At the r2SCAN level, a Zn atom (bonded to 4 O; 3.55 Å from the defect) at an O vacancy holding one H (charge +1; as H on metal; the missing O was bonded to 3 In and 1 Zn; nearest metals In at 1.8 Å, In at 2.5 Å, In at 2.8 Å, In at 2.9 Å and Zn at 3.0 Å) in a-InGaZnO4 (low density, 5.53 g/cc) (remark: such values missed their lab check; a learned potential made the glass) shows a ⁶⁷Zn quadrupole coupling constant (C_Q) of -21.5 MHz and an electric field gradient asymmetry parameter of 0.79. According to r2SCAN, layered hexagonal (held flat) AlN with In on 33.3% of the cation sites (clamped to the wurtzite phase's (0001) plane at 0% biaxial strain, one quasi-random Al32In16N48 cell) (remark: not checked against measurements) has an energy relative to the wz film of 519.7 meV per formula unit. According to PBEsol, the band of the scissor of NH2 bonded to Si (the higher in wavenumber of 2 such; 4 modes per cell) on SiO2(101) (α-cristobalite, 4.9 NH2/nm²) (1.6 nm² cell) (remark: such values missed their lab check in r2SCAN+rVV10; one of several forms of this termination) has an intensity-weighted harmonic frequency ΣI_iω_i/ΣI_i of 1535 cm-1. According to ωB97M-V/SMD//B3LYP-D4 with 12 explicit outer waters and a learned potential's vibrations, the aqueous conversion of [Sn(HPO4)(H2O)3] (seesaw, singlet, ligand bound by 1 phosphoryl O, protonated at phosphoryl O) to [Sn(H2PO4)(OH)(H2O)3] (square pyramidal, singlet, ligand bound by 1 phosphoryl O, protonated at phosphoryl O ×2) (balanced by liquid water; ligand, in any protonation state: phosphate) (remark: not checked against measurements; unsure by about 10 kJ/mol) has a standard Gibbs energy difference (products − reactants) at 25 °C of 12.0 kJ mol⁻¹. According to r2SCAN-D4//ωB97X-D3(BJ), the gas-phase dissociative electron attachment e⁻ + BMe2(NEt2) → BMe2⁻ + NEt2 (remark: not checked against measurements) has a thermochemical threshold E_th(0 K) of 5.00 eV. According to DD-RSH-CAM, an interstitial As atom (As(i)) in cubic aluminum phosphide (remark: the guest may have taken a host atom's site) has a nearest-neighbour As–P distance, charge state +3 of 2.34 Å. At the scalar-relativistic LDA level, a free pair of neutral manganese and selenium atoms (lowest electronic state found, relative to the separate atoms) (remark: not checked against measurements) shows an interaction potential at an internuclear distance of 1.2 Å of 38.96 eV, an interaction potential at an internuclear distance of 1.3 Å of 23.17 eV, an interaction potential at an internuclear distance of 1.4 Å of 13.12 eV, an interaction potential at an internuclear distance of 1.5 Å of 6.459 eV, an interaction potential at an internuclear distance of 1.6 Å of 2.043 eV and an interaction potential at an internuclear distance of 1.8 Å of -2.543 eV. According to r2SCAN+rVV10, a shorted capacitor of wurtzite GaN (0001) between Ti-ended TiN(111) electrodes (8 cation planes thick, rock-salt TiN strained to fit the film, abrupt single-domain model) (remark: the same calculation in HSE06 missed its lab check; the electrode is strained by up to 6.6%; carriers spilled into the film in r2SCAN+rVV10, so barriers and fields reflect a pinned band edge, not the interface; in GaN, electron barriers came out too high and hole barriers too low) has an n-type Schottky barrier with polarisation pointing away from the interface of -0.03 eV, an electron injection barrier at the electrode to which the polarization points of 0.76 eV, a p-type Schottky barrier with polarisation pointing away from the interface of 2.34 eV and a hole Schottky barrier height with polarization pointing toward the interface of 1.54 eV. At the HSE06 on r2SCAN geometries level, an In atom (with a share of the trapped electrons; neighbours O at 2.15, 2.17, 2.19 and 2.36 Å; nearest metal In at 3.11 Å; 3.06 Å from the defect) at interstitial H (charge -1; as a hydroxyl; nearest metals Zn at 2.4 Å, In at 2.6 Å, In at 2.7 Å, In at 2.7 Å and In at 2.8 Å) in In-Ga-Zn oxide (amorphous, 5:1:3 metal atomic ratio) (remark: such values missed their lab check, which had only other elements; a learned potential made the glass; it may ionize in a larger cell; metals trap two of the electrons, and in HSE06 such forms are almost never as stable as charge +1; the sign means little, as η is near 1) shows a quadrupole coupling constant C_Q of ¹¹⁵In of 159 MHz and an electric field gradient asymmetry parameter of 0.96. At the r2SCAN level, an O atom (bonded to 4 In; 3.69 Å from the defect) at interstitial H (charge +1; as a hydroxyl; nearest metals In at 2.6 Å, In at 2.6 Å, In at 2.6 Å, In at 3.1 Å and In at 3.5 Å) in amorphous In2O3 (remark: not checked against measurements; a learned potential made the glass; without the cell's charged background, about 0.2 eV higher per unit of positive charge; with the core hole its sign may differ) shows an initial-state oxygen 1s core-electron binding energy minus its mean value in the film without defects of 0.06 eV and an initial-state ΔBE(O 1s) vs. the same atom without the defect of 0.10 eV. At the HSE06 on r2SCAN geometries level, an extra Mg atom in phosphosilicate glass with one P to eight Si (Fermi level at mid-gap) (remark: not checked against measurements; the glass is a bond-switching model; no lower charge was tried) shows an equilibrium charge state of 0.00 e. According to transition-state theory on ωB97M-V//r2SCAN+rVV10 with a CCSD(T) cluster correction, the reaction Si2H6(g) + H* → SiH3* + SiH4(g) (exchange with a surface group; the two bonds swap partners) at a surface Ge atom next to Ge on H-covered Si(001)-2×1 (2.36 nm² cell) (remark: not checked against measurements) has a log10 of the rate constant in s⁻¹ from the adsorbed state at 800 °C of 1.4 and a log10 of the rate constant in s⁻¹ from the adsorbed state at 1000 °C of 3.3.